Computed values

## InGaO3 (space group R3c)
AM05 results
electron band mass: 0.17 m0

## K2Ag2SeTe (space group P4mm)
mBJ results
electron band mass: 0.29 m0

## alpha-Ge3N4, (10-10) in-plane biaxial strain of +1%
GGA-PBEsol results
electron band mass: 0.25 m0

## VCu3Se2S2 (space group Cmm2), (010) biaxial strain, ε∥ = +2.4%, ε⊥ = 0
GGA-PBE results
remark: doubtful
electron band mass: 1.70 m0

## SnSi4C5 (space group R3m), +0.5% biaxial strain in the (0001) plane
PBE+D3 results
electron band mass: 0.37 m0

## VCdAgO4 (space group Pnma), -2.4% strain applied along the [001] axis
LAK results
electron band mass: 0.96 m0

## Zr2Pb4Sb2O13 (space group Imm2), -3.6% strain applied along the [100] axis
rSCAN results
electron band mass: 0.35 m0

## TiBaCO (space group P3m1)
SCAN results
remark: doubtful
electron band mass: 1.53 m0